According to SCAN, Tl4F3Br [Pmmm] (remark: doubtful: it includes the strain energy of another functional's geometry) has a formation enthalpy of -1.47 eV atom⁻¹.
According to r2SCAN, PtCuAl [Imma] (remark: doubtful: it includes the strain energy of another functional's geometry) has a formation enthalpy of -0.46 eV atom⁻¹.
At the PBEsol level, VRh [P4/mmm] (+2% strain applied along the [100] axis) shows a density of states within about 0.2 eV of the Fermi energy of 1.106 states/eV per atom, an avg. Fermi velocity v_F of 4.265 10⁵ m/s, a strain energy per atom of 5.086 meV/atom and a uniaxial tensile stress (negative in compression) of 6.338 GPa.
At the r2SCAN+D3(BJ)-ATM level, NbMoC2 [P-62m] shows a formation enthalpy of -0.23 eV atom⁻¹.
According to GW (G0W0@r2SCAN), SrBi2O6 [P-31m] (+3% strain applied along the [11-20] axis) has a calculated energy gap of 2.73 eV. In the lab, unstrained SrBi2O6 (P-31m) shows an optical gap of 1.93 eV (diffuse reflectance).
At the PBEsol level, TiWB2 [Amm2] shows a cell volume per atom of 10.1 A^3/atom.
At the DD-r2SCANH level, tetragonal SrZrO3 [I4/mcm] (under an applied pressure of 3 GPa) shows a calculated energy gap of 6.11 eV.
At the r2SCAN level, LiInO2 [R-3m] shows a cell volume per atom of 13.5 A^3/atom.
At the PBEsol level, Ti3Te [Pm-3n] (+2% strain applied along the [001] axis) shows a density of states within about 0.2 eV of the Fermi energy of 1.483 states/eV per atom, a strain energy per atom of 4.000 meV/atom and a uniaxial tensile stress (negative in compression) of 3.375 GPa.
At the MGGAC level, Co2NiPd3 [P3m1] shows a density of states within about 0.2 eV of the Fermi energy of 0.950 states/eV per atom, a spin polarization near E_F of -68.92 % and a maximum site-projected spin moment of 2.177 Bohr magnetons.
According to r2SCAN, Rb4HfSe4 [I-42m] ((001)-plane biaxial strain: +2.25%) has a cell volume per atom of 51.3 A^3/atom.
According to LDA, BaHgAsF [P4/nmm] (under an applied pressure of 1.5 GPa) has a cell volume per atom of 21.2 A^3/atom.
At the PBEsol level, RbZnAuTe2 [Cmme] (+1.2% biaxial strain in the (010) plane) shows a calculated energy gap of 1.10 eV.
At the PBEsol level, an isolated sheet of Sn2HfS6 shows an electron affinity χ of 5.63 eV.
At the GW (G0W0@PBEsol) level, LiPt3 [Pm-3m] shows a density of states within about 0.2 eV of the Fermi energy of 0.536 states/eV per atom.
At the PBEsol level, Sr2Al2O5 [P4/mmm] (remark: without LO-TO splitting) shows a highest Γ-point phonon frequency of 861 cm^-1.
At the PBEsol level, Sc4Pd3 [R-3m] (remark: without LO-TO splitting) shows a highest Γ-point phonon frequency of 243 cm^-1.
At the HSE06 level, La4Zn4Al3In [Pm] shows a cell volume per atom of 24.0 A^3/atom.
At the SevenNet-l3i5 (machine-learned potential) level, CrFe5Pd [R3m] shows a frequency of the lowest Γ-point optical mode (negative values denote imaginary frequencies) of 44.69 cm^-1.
At the PBEsol level, RbAgHgS2 [I-4m2] shows a cell volume per atom of 24.2 A^3/atom.
According to SevenNet-l3i5 (machine-learned potential), Ag3TlZrS4 [P-43m] ((001)-plane biaxial strain: +0.5%) has a cell volume per atom of 28.6 A^3/atom.
At the SCAN level, NbVBr6 [Fm-3m] shows a total magnetic moment per atom of 0.25 Bohr magnetons per atom.
At the AM05 level, HfTiV2N4 [Pmm2] shows a density of states within about 0.2 eV of the Fermi energy of 0.619 states/eV per atom.
According to HSE06, CaMoS4 [I41/a] has an average electron effective mass of 0.77 m_e.